Computed values

Y2ScC (C2/c)
functional: DFT (PBEsol)
remark: doubtful: it relaxed to a cell whose proportions differ from the given one's by over 8%
density of states within about 0.4 eV of the Fermi level: 1.112 states/eV per atom
shear modulus (Hill average): 36.49 GPa
Young's modulus (Hill average): 91.19 GPa
highest zone-centre vibration of the computed cell: 460.6 cm⁻¹
energy of mixing from Y3C and Sc3C in the Immm structure: 25.69 meV/atom
Poisson's ratio (Hill average): 0.249

Pd2In3 (P-3m1), Ti_In (11-fold site), 16.7% Ti
functional: MN15-L
density of states within about 0.4 eV of the Fermi level: 0.421 states/eV per atom

V7Ge (Pm-3), As substituting for Ge, 1 in 4
functional: DFT-LDA
density of states within about 0.4 eV of the Fermi level: 1.035 states/eV per atom

EuFe2Si2 (I4/mmm)
functional: DFT (r2SCAN)
remark: doubtful: it relaxed to a cell whose proportions differ from the given one's by over 8%
density of states within about 0.4 eV of the Fermi level: 1.535 states/eV per atom
spin polarisation near the Fermi level: 61.25 %
largest spin moment on one atom: 6.643 μB

ScNi7 (P-6m2), neutral Ni vacancy (site 2 of 3), 24-atom cell
functional: hybrid DFT (HSE06)
density of states within about 0.4 eV of the Fermi level: 0.299 states/eV per atom
spin polarisation near the Fermi level: -26.54 %
net spin moment of the cell: 12.35 μB
largest spin moment on one atom: 0.982 μB

Nb9Te16Se2 (P1), close pair
functional: vdW-DF2
density of states within about 0.4 eV of the Fermi level: 0.487 states/eV per atom

Ca2Rh3Pt (R-3m), Co_Rh, 1 in 12
functional: DFT (PBEsol)
density of states within about 0.4 eV of the Fermi level: 0.833 states/eV per atom
spin polarisation near the Fermi level: -14.75 %
net spin moment of the cell: 1.972 μB
largest spin moment on one atom: 1.480 μB

Ca5Pt2 (P-1)
functional: optB88-vdW
density of states within about 0.4 eV of the Fermi level: 0.538 states/eV per atom

Ti2SiAsTe2, two-dimensional (2D) nanosheet
functional: DFT (r2SCAN)
density of states within about 0.4 eV of the Fermi level: 0.326 states/eV per atom

Ta3Mo (Pmma)
functional: DFT (PBEsol)
density of states within about 0.4 eV of the Fermi level: 0.964 states/eV per atom

ZrRu3C (Pm-3m), Y substituting for Zr, 1 in 8
functional: DFT (PBEsol)
density of states within about 0.4 eV of the Fermi level: 0.345 states/eV per atom

T2-Ta5B2Si (I4/mcm), neutral Ta vacancy (4-fold site), 32-atom cell
functional: DFT (PBEsol)
density of states within about 0.4 eV of the Fermi level: 0.314 states/eV per atom

Hf2Ge (I4/mcm), K substituting for Hf, 1 in 16
functional: DFT (PBEsol)
density of states within about 0.4 eV of the Fermi level: 0.658 states/eV per atom

VSn3S3Se5 (Pm)
functional: rVV10
density of states within about 0.4 eV of the Fermi level: 0.356 states/eV per atom
spin polarisation near the Fermi level: 37.74 %
largest spin moment on one atom: 0.807 μB

Pt2Al3 (P-3m1), Ga_Al (6-fold site), 1 in 27
functional: BEEF-vdW
density of states within about 0.4 eV of the Fermi level: 0.205 states/eV per atom

ZrPt3S2Se6 (P3m1)
functional: rev-vdW-DF2
density of states within about 0.4 eV of the Fermi level: 0.215 states/eV per atom

NiAgAl3 (P3m1), neutral v_Ag, 45-atom cell
functional: r²SCAN+rVV10
density of states within about 0.4 eV of the Fermi level: 0.209 states/eV per atom

La2Au4Ga3Sb (P-4m2), Sn_Sb, 1 in 4
functional: DFT (r2SCAN)
density of states within about 0.4 eV of the Fermi level: 0.464 states/eV per atom

TiCo15Al16 (Fm-3m)
functional: DFT (PBEsol)
density of states within about 0.4 eV of the Fermi level: 0.582 states/eV per atom
spin polarisation near the Fermi level: 13.47 %
largest spin moment on one atom: 0.373 μB

BaAlP2O8 (P-3m1), neutral v_P, 36-atom cell
functional: DFT (r2SCAN)
remark: doubtful: the average over energy may be far from the value at the Fermi level itself, and can even change the other way
density of states within about 0.4 eV of the Fermi level: 0.480 states/eV per atom

Hf3Si2 (P4/mbm), Pt_Hf (4-fold site), 1 in 24
functional: TM
density of states within about 0.4 eV of the Fermi level: 0.630 states/eV per atom

La5Ag4Al (P4/mmm), Tl_Al, 1 in 4
functional: BEEF-vdW
density of states within about 0.4 eV of the Fermi level: 1.113 states/eV per atom

Nb2Mo3Se10, W substituting for Nb (site 2 of 2) in a sheet, 1 in 4
functional: hybrid DFT (HSE06)
density of states within about 0.4 eV of the Fermi level: 0.166 states/eV per atom

Rh3NiAl4 (P4/mmm), Ir_Rh (14-fold site), 1 in 12
functional: DFT (r2SCAN)
density of states within about 0.4 eV of the Fermi level: 0.340 states/eV per atom